First-principles data

| formula | case | method | remark | log10(k_−1/s⁻¹) for the reverse step at 250 °C |
|---|---|---|---|---|
| Cu2O(100) with 5.6 bridging OH per nm² (a model of copper's native oxide) | reaction HfCl4 → HfCl3* + Cl* at a full inhibitor layer of ethanol (bound by EtOH + OH* → C2H5O* + H2O; 5.6 per nm²), less one molecule per cell,, 1.43 nm² cell, gas at 10 Pa | transition-state theory on r2SCAN+rVV10 | not checked against measurements; a higher saddle may lie on the way; a product has no bond to the surface, and might desorb; with estimated vibrations | 5.0 |